Computed values

In₈N₅As₃ in P3m1, neutral In-site vacancy (site 4 of 8), 48-site supercell
functional: hybrid DFT (HSE06)
DOS within ~0.4 eV of E_F: 0.109 states/eV per atom

MgSc2InN in P4/mmm
functional: DFT (PBEsol)
DOS within ~0.4 eV of E_F: 0.273 states/eV per atom

V₁₅Ru in Pm3̄m
functional: hybrid DFT (HSE06)
DOS within ~0.4 eV of E_F: 1.167 states/eV per atom

Mg₅Zn₂In in Fmmm
functional: TM
DOS within ~0.4 eV of E_F: 0.393 states/eV per atom

Sc₂V₃O₈ in C2/m
functional: DFT (PBEsol)
DOS within ~0.4 eV of E_F: 0.474 states/eV per atom
spin polarization P close to the Fermi level: 69.22 %
Hill shear modulus: 74.67 GPa
Hill Young's modulus E_H: 197.9 GPa
largest atomic spin magnetic moment: 1.369 Bohr magnetons
Voigt-Reuss-Hill Poisson ratio ν_VRH: 0.325

Pd₃In in Pm3̄m
functional: DFT (r2SCAN)
DOS within ~0.4 eV of E_F: 0.722 states/eV per atom

Ti2AlC MAX phase in P63/mmc, Sc substituting for Ti, 1 in 16
functional: DFT (PBEsol)
DOS within ~0.4 eV of E_F: 0.427 states/eV per atom

ScRhPtZn in F-43m, neutral Pt vacancy, 32-atom cell
functional: DFT (r2SCAN)
remark: doubtful
DOS within ~0.4 eV of E_F: 0.398 states/eV per atom

YZnGa₅ in P4/mmm, Sn incorporated on the Ga sublattice (11-fold site), 1 out of 20
functional: HISS
DOS within ~0.4 eV of E_F: 0.300 states/eV per atom

NbW3MoC5 in P3m1, neutral C vacancy (site 2 of 5), 40-atom cell
functional: DFT (PBEsol)
DOS within ~0.4 eV of E_F: 0.294 states/eV per atom

YCu₄Ga₈ in C2/m, Pd incorporated on the Cu sublattice, 1 out of 8
functional: DFT (PBEsol)
DOS within ~0.4 eV of E_F: 0.291 states/eV per atom

Sr₂Rh₄Sn₃Sb in C222
functional: MS-PBEl
DOS within ~0.4 eV of E_F: 0.547 states/eV per atom

Nb₂Fe₃Si in P6₃/mmc, Mo incorporated on the Fe sublattice, 1 out of 18
functional: DFT (PBEsol)
remark: doubtful
DOS within ~0.4 eV of E_F: 1.008 states/eV per atom
spin polarization P close to the Fermi level: -4.81 %
net μ_spin per cell: 0.808 Bohr magnetons
largest atomic spin magnetic moment: 1.609 Bohr magnetons

V4N3 in I4/mmm, Ti substituting for V (5-fold site), 1 in 20
functional: BEEF-vdW
DOS within ~0.4 eV of E_F: 0.655 states/eV per atom

Nb₂Pd in P4/nmm, Hf incorporated on the Nb sublattice (next to 13 Nb and 1 Pd), 1 out of 16
functional: hybrid DFT (HSE06)
DOS within ~0.4 eV of E_F: 0.674 states/eV per atom

YAu₂Si₂ in I4/mmm, Sn incorporated on the Si sublattice, 1 out of 10
functional: DFT (LDA)
DOS within ~0.4 eV of E_F: 0.252 states/eV per atom

W₂TiMoTe₈ in P3m1, Bi incorporated on the Te sublattice (site 8 of 8), 1 out of 24
functional: hybrid DFT (HSE06)
DOS within ~0.4 eV of E_F: 0.222 states/eV per atom

Ag7Al in P-1, neutral Ag interstitial, 24-atom cell
functional: DFT (r2SCAN)
DOS within ~0.4 eV of E_F: 0.249 states/eV per atom

LaYZn₄Ga₄ in Cmmm
functional: DFT (PBEsol)
DOS within ~0.4 eV of E_F: 0.309 states/eV per atom
ΔH_mix relative to YZn₂Ga₂ (I4/mmm) and LaZn₂Ga₂ (I4/mmm): 3.753 meV atom⁻¹

HfFe₆Ga₆ in Immm, neutral Ga-site vacancy (site 3 of 3), 26-site supercell
functional: DFT (r2SCAN)
DOS within ~0.4 eV of E_F: 0.508 states/eV per atom
spin polarization P close to the Fermi level: -5.80 %
net μ_spin per cell: 27.28 Bohr magnetons
largest atomic spin magnetic moment: 2.613 Bohr magnetons

La4Rh3 in I-43d
functional: HSEsol
remark: doubtful: the average over energy may be far from the value at the Fermi level itself, and can even change the other way
DOS within ~0.4 eV of E_F: 0.449 states/eV per atom

Sc₂IrCrO₈ in Cmmm, neutral O-site vacancy (next to 1 Ir and 2 Sc), 24-site supercell
functional: DFT (PBEsol)
remark: doubtful: the cell isn't fully relaxed
DOS within ~0.4 eV of E_F: 0.532 states/eV per atom
spin polarization P close to the Fermi level: 17.84 %
net μ_spin per cell: 3.65 Bohr magnetons
largest atomic spin magnetic moment: 1.692 Bohr magnetons

A15 Zr₃Au, neutral Au-site vacancy, 32-site supercell
functional: rev-vdW-DF2
DOS within ~0.4 eV of E_F: 1.094 states/eV per atom

Cu₂SiSe₃ in Imm2, Cl incorporated on the Se sublattice (next to 3 Cu and 1 Si), 1 out of 15
functional: SOGGA
DOS within ~0.4 eV of E_F: 0.121 states/eV per atom

Mg₃Y₃Au₂Al in P31m
functional: OFR2
DOS within ~0.4 eV of E_F: 0.599 states/eV per atom

Au8CuGe2 in C2/m
functional: hybrid DFT (HSE06)
DOS within ~0.4 eV of E_F: 0.250 states/eV per atom

MgZr₂ in C2/m, Hf incorporated on the Zr sublattice, 1 out of 24
functional: DFT (PBEsol)
DOS within ~0.4 eV of E_F: 0.907 states/eV per atom

CuSnSb2 in I-42d, neutral Sb vacancy, 32-atom cell
functional: DFT (LDA)
DOS within ~0.4 eV of E_F: 0.514 states/eV per atom

Mg₄Pt₂PdAu in R3̄m, neutral Au antisite on the Pt site, 32-site supercell
functional: TM
DOS within ~0.4 eV of E_F: 0.331 states/eV per atom

Ti₅NbAl₂C₄ in P3m1
functional: rev-vdW-DF2
DOS within ~0.4 eV of E_F: 0.346 states/eV per atom

TaCo₄Ag in F4̄3m, neutral Ag-site vacancy, 24-site supercell
functional: DFT (PBEsol)
DOS within ~0.4 eV of E_F: 1.323 states/eV per atom
spin polarization P close to the Fermi level: -45.87 %
net μ_spin per cell: 12.68 Bohr magnetons
largest atomic spin magnetic moment: 1.026 Bohr magnetons

La8As3Se5 in R-3m
functional: r2SCAN+rVV10+SOC
DOS within ~0.4 eV of E_F: 0.467 states/eV per atom